| Formula | Space group | Case | Functional | Average lattice thermal conductivity at room temperature for a grain size of 20 nm (BTE, machine-learning potential) [W/(m·K)] |
|---|---|---|---|---|
| cubic ordered In₀.₂₅Al₀.₇₅P | #215 | temperature: 300, grain: 20 | Boltzmann equation in PET-MAD, on a structure that the potential relaxed and DFT didn't | 6.45 |
| cubic GaAs | #216 | temperature: 300, grain: 20 | Boltzmann equation in PET-MAD, on a structure that the potential relaxed and DFT didn't | 6.79 |